Crystal; Case; Method; Remark; Energy referenced to the polar Pca21 film [meV per formula unit]
monoclinic (P21/c) ZrO2 with Sr on 6.25% of the cation sites and compensating vacancies on 3.12% of the O sites; clamped to the polar phase's (001) plane at -2% biaxial strain, in its own lowest orientation, one quasi-random Zr30Sr2O62 cell; r2SCAN+rVV10; not checked against measurements; 14.4